At the DFT (r2SCAN) level, an H atom (of a hydroxyl; nearest O at 0.992 and 1.58 Å; its O has Zn at 1.93 Å (which has 4 O), Ga at 1.96 Å (6 O)) at interstitial H (charge -1; as a hydroxyl; nearest metals Zn at 2.2 Å, Ga at 2.2 Å, Ga at 2.6 Å, Zn at 2.8 Å and In at 3.1 Å) in InGaZnO4 in the amorphous state (remark: such values missed their lab check, which had only other elements; a learned potential made the glass; metals trap two of the electrons, and in HSE06 such forms are almost never as stable as charge +1; includes a lasting rearrangement of the glass) shows a NQCC C_Q for ²H of 0.203 MHz and a quadrupolar asymmetry parameter ηQ of 0.13. At the scalar-relativistic r²SCAN level, a free pair of neutral zinc and tellurium atoms (most stable electronic state found, plus sign indicates excess positive charge on the Te side) shows a permanent dipole moment (PDM) at R = 0.7 Å of 2.48 D, a permanent dipole moment (PDM) at R = 0.8 Å of -0.63 D, a permanent dipole moment (PDM) at R = 0.9 Å of 0.39 D, a permanent dipole moment (PDM) at R = 1 Å of 0.41 D, a permanent dipole moment (PDM) at R = 1.1 Å of -0.01 D and a permanent dipole moment (PDM) at R = 1.2 Å of -0.55 D. According to transition-state theory on optB88-vdW//r²SCAN+rVV10, the reaction Ru(chd)(CO)2* + H2 → Ru(chd)(CO)2(H2) (which leaves the surface) on amorphous SiO2 with 4.1 OH per nm², carrying the product of Ru(chd)(CO)3 → Ru(chd)(CO)2* + CO (1.45 nm² surface unit cell, gas-phase pressure of 10 Pa) (remark: not checked against measurements; a higher saddle may lie on the way; one patch of a glass that a learned potential made; the precursor's own reaction is doubtful; the slab has a lower form) has an activation energy for reaction out of the adsorbed state from the Arrhenius equation at 250 °C of 0.19 eV, a log10(k/s⁻¹) from the adsorbed state at 250 °C of 9.8, a lg(k_rev/s⁻¹), T = 250 °C of 11.3 and a base-10 logarithm of the reactive sticking coefficient, 250 °C of -3.5. At the r²SCAN+rVV10 level, aniline adsorbed on bare β-Mo2N(001) (undissociated, 0.69 molecules/nm²) (remark: this method missed its lab check; the surface is metastable, as it has a lower form) shows a binding energy to the surface (negative if bound) of -2.67 eV. According to DFT (r2SCAN), an O atom (bonded to 3 In and 1 Zn; 2.96 Å from the defect) at interstitial H (charge -1; as H on metal; nearest metals Zn at 1.7 Å, In at 1.9 Å, In at 2.9 Å, Zn at 3.1 Å and In at 3.5 Å) in amorphous In-Ga-Zn oxide (In:Ga:Zn = 5:1:3) (remark: such values missed their lab check; a learned potential made the glass; usually not the lowest form at this charge; includes a lasting rearrangement of the glass) has an electric quadrupole coupling constant C_Q of the O-17 nucleus of 1.67 MHz and a quadrupolar asymmetry parameter ηQ of 0.89. According to BEEF-vdW on rescaled rev-vdW-DF2 geometries, phosphorus substituted for one aluminum atom 2.7 Å beneath the aluminum-terminated (110) surface of gamma TiAl (reference cell for Miller indices: 4 atoms) (remark: the same calculation in rev-vdW-DF2 missed its lab check on pure metals) has a formation energy of substitutional P at the Al site relative to PH3(g) − 3/2 H2(g) and Al(s) of -0.43 eV and a solute segregation energy (zero at the corresponding site 5.5 Å deep, negative where this site is more stable) of 0.09 eV. According to ωB97M-V//r²SCAN+rVV10 with a CCSD(T) cluster correction, the reaction BCl3(g) + H* → BCl2* + HCl(g) (exchange with a surface group; the two bonds swap partners) at a surface Si atom on Si(110) surface covered with adsorbed hydrogen (cell cross-section 1.25 nm² parallel to the surface) (remark: not checked against measurements) has an adsorption energy prior to reaction, negative for binding of -0.32 eV, a reaction energy with both reactants and products at infinite separation of 0.75 eV, an energy of the adsorbed products relative to the separated reactants, before desorption of 0.59 eV and an energy needed to release the adsorbed product into the gas phase of 0.16 eV. At the DFT (r2SCAN) level, Fe_Hf in monoclinic hafnium(IV) oxide [P21/c] (total magnetic moment 5 μB for q = +1 and 4 μB for q = 0) (remark: the spin is unsure; one charge would lose its carrier to a band) shows a configuration-coordinate difference ΔQ between the q = +1 and q = 0 equilibrium geometries of 2.58 amu^½ Å and a maximum ionic displacement between the +1 and 0 charge states of 0.16 Å.